First-principles data

HSE06 run on ThNBr (space group P4/nmm), interstitial Th finished: acceptor ionization energy (-/0) = 3.10 eV, (-/0) defect level below the bottom of the conduction band = 0.53 eV, (2-/-) defect level above the top of the valence band = 3.46 eV, (2-/-) defect level below the bottom of the conduction band = 0.17 eV
r2SCAN run on ZnPdF5 (11-1) (space group C2/c), Zn-terminated, with 2 F beneath, from the bulk band edges finished: CBM depth below vacuum = 6.86 eV